First-principles data

1. Nb12Pt3In (Pmmm): r2SCAN meta-GGA small-sphere absorption in water over the 400–700 nm range 10 μm²/μm³, small-sphere absorption in water over the 700–1350 nm range 2.9 μm²/μm³
2. Cu2Mg7O9 (P-1): r2SCAN meta-GGA C24 12.3 GPa, C25 -1.6 GPa, C26 33.2 GPa, C34 -12.4 GPa, C35 -23.9 GPa, C36 3.8 GPa